alpha-quartz silica, (0001) surface plane, 11.0-Å-thick slab
functional: HSE06@PBE
calculated bandgap energy: 5.55 eV
measured: bulk SiO2 (α-quartz, P3121): band gap = 8.9 eV

monoclinic ordered In0.75Ga0.25Se [Pm], 2D sheet, thickness 1 layer
functional: DFT-HSE06
calculated bandgap energy: 2.45 eV

monoclinic TiW [P21/m]
functional: DFT-r2SCAN
calculated bandgap energy: 0.00 eV

monoclinic Al6As3SbP2 [Cm], (010) surface plane, 18.1-Å-thick slab
functional: HSE06@PBE
calculated bandgap energy: 1.30 eV